Computed values

ScAgGa, (100) surface slab, ~9 Å slab cut parallel to {11-20} of the hexagonal parent structure, with Pd occupying the outermost Ag sites | r2SCAN | workfunction: 4.33 eV
CdHg₅Te₆ (P1), neutral Te monovacancy (site 1 of 6), 24 atoms/cell | r2SCAN | average outward displacement of the defect's nearest neighbors: -0.444 Å | greatest distance moved by any host atom: 3.476 Å
Ba₃SiCl₂ (Immm), S dopant on a Cl site, substitution level 1/10 | r2SCAN | unit-cell edge length a: 4.779 Å | b lattice parameter: 6.533 Å | c: 13.93 Å | avg. dopant–NN distance (6 neighbors): 3.229 Å | change in average atomic volume: -0.710 %
BaCu₆SeTe₆ (P2), I dopant on a Te site (site 2 of 4), substitution level 1/12 | r²SCAN+SOC (remark: doubtful: it includes the strain energy of another functional's geometry) | substitutional energy: -0.32 eV
MgLa₂Y (P4mm), (110) facet, 10.4 Å thick film | r2SCAN | mean distance to the closest neighbouring atom: 3.335 Å | slab thickness d between the centres of the outermost atoms: 8.121 Å | shortest interatomic distance: 3.184 Å
BaSrTiSe₄ (P2₁/m) | PBEsol+DMFT | maximum long-time d-shell magnetic moment in the paramagnetic phase: 0.034 μB | highest instantaneous on-site magnetic moment of the d electrons: 1.463 μB
MoN (P3m1), Cd substituting for Mo, 1 in 18 | PBEsol | substitutional energy: 2.36 eV
RuCo₂Ni (P4/mmm), neutral O interstitial, 32-atom supercell, referenced to the pure elements | BEEF-vdW (remark: doubtful: it includes the strain energy of another functional's geometry) | E_f: 0.41 eV